{"formula": "Pt3Cu", "sg": "R-3m", "case": "(10-10) surface, 4.7 Å film", "xc": "DFT-HSE06", "remark": "doubtful: it includes the strain energy of another functional's geometry", "surface energy [J/m²]": 1.89}
{"formula": "tetragonal Ru4Ir5(110) slab", "sg": "I4/mmm, #139", "case": "t_film = 11.4 Å", "xc": "PET-OMAD-S (machine-learned potential)", "surface energy [J/m²]": 3.36}
{"formula": "TaNb3C2", "sg": "Pmn21", "case": "(010) surface, 10.9 Å film", "xc": "SG4", "remark": "doubtful: it includes the strain energy of another functional's geometry", "surface energy [J/m²]": 3.56}
{"formula": "orthorhombic LuB2C(010) slab", "sg": "Pbam, #55", "case": "t_film = 13.5 Å", "xc": "vdW-DF-C09", "remark": "doubtful: it includes the strain energy of another functional's geometry", "surface energy [J/m²]": 3.71}